| formula | symmetry | system | theory | remark | result |
|---|---|---|---|---|---|
| Y3CBi | P4/mbm | (100) surface, 3.4 Å film | GGA-PBEsol | - | WF 2.8 eV |
| CuTi₂O₅ | #15 | - | r²SCAN+rVV10 | - | highest spin magnetic moment among all atomic sites 0.660 μB |
| AlB2-type MnB₂ | - | Li at the Mn position, 1 in every 8 substituted | SevenNet-0 (machine-learned potential) | not the ground state | ΔE_sub -0.5 eV |
| Sr₂HfPbO₆ | #14 | N at the O position (site 2 of 3), 1 in every 24 substituted | AM05 | doubtful | computed widest gap in the density of states around E_F 1.301 eV |
| Cd2STe | I-42d | - | SevenNet-l3i5 (machine-learned potential) | - | elastic tensor component C44 19.58 GPa; ν (Hill average) 0.357; longitudinal sound speed in the polycrystalline material 3.452 km s⁻¹; polycrystalline transverse sound velocity 1.627 km s⁻¹; elastic Debye temperature θ_D 173.8 K |
| Mo₄ReS₈Se₂ | #8 | free-standing 2D crystal, 1-layer slab | HSE06+D3(BJ) | - | WF 4.1 eV |
| YZr3Al8 | R3m | neutral Al vacancy (site 4 of 4), 36-atom cell | r²SCAN | - | mean outward displacement of first-shell atoms from the defect site -0.142 Å; maximum displacement of a host atom from its unrelaxed position 0.205 Å |
| Ir2PdSi2 | P4/mbm | neutral Si vacancy, 40-atom cell | HSE | - | near-Fermi-level density of states (DOS, window half-width ≈ 0.4 eV) 0.286 states/eV per atom |
| RuSb (010) | #62 | t_film = 9.5 Å | HSE | doubtful: it includes the strain energy of another functional's geometry | E_surf 1.7 J/m² |
| ordered Hf₂.₅Zr₀.₅CP | #38 | - | r²SCAN | - | formation enthalpy -1.2 eV/atom |
| YSc₅S₆ (010) | #12 | t_film = 16.5 Å | HSE | - | WF 2.9 eV |
| Pd₅Zn₂Al | #139 | - | GGA-PBEsol | - | lowest zone-centre optic mode frequency (negative when imaginary) 108.2 cm⁻¹ |
| GePbC (112̄0) | #164 | t_film = 3.9 Å | r²SCAN | doubtful: the gap is so narrow that the bands may be crossed or inverted | computed band-gap energy 0.1 eV |
| Nb₃MoCu₂Al₆ | #156 | - | HSE | - | computed band-gap energy 0.0 eV |
| PdSe6I2 | P-1 | sheet, 1 layer | PET-OMat-S+D3(BJ) (machine-learned potential) | doubtful: it relaxed to a cell whose proportions differ from the given one's by over 8% | formation enthalpy -0.1 eV/atom |
| TaPd2Au6 | C2/m | (001) surface, 12.2 Å film | MACE-MPA-0 (machine-learned potential) | - | E_surf 0.9 J/m² |
| PtAg3 | R-3m | - | mBEEF | doubtful: it includes the strain energy of another functional's geometry | formation enthalpy 0.0 eV/atom |
| A15 V3Ir | Pm-3n | As substituting for Ir, 1 in 8 | r²SCAN | - | near-Fermi-level density of states (DOS, window half-width ≈ 0.4 eV) 0.762 states/eV per atom |
| Ba₂DySbO₆ | #225 | - | MACE-MPA-0 (machine-learned potential) | - | formation enthalpy -2.8 eV/atom |
| CaY₂InN | #123 | - | PET-OMAD-S (machine-learned potential) | - | formation enthalpy -1.0 eV/atom |
| In5AlAs6 | P31m | neutral As vacancy (site 3 of 3), 36-atom cell | HSE | doubtful | total spin moment per cell 0.250 μB; highest spin magnetic moment among all atomic sites 0.020 μB |
| Lu₃TeSe₂H₃ | #155 | - | SCAN+rVV10 | - | formation enthalpy -1.4 eV/atom |
| CdZn₂Se₃ (101̄0) | #157 | t_film = 12.2 Å | HSE | - | E_surf 0.3 J/m² |
| Sr2Au3Al6 | P-62m | (10-10) surface, 13.7 Å film | SG4 | doubtful | near-Fermi-level density of states (DOS, window half-width ≈ 0.2 eV) 0.471 states/eV per atom |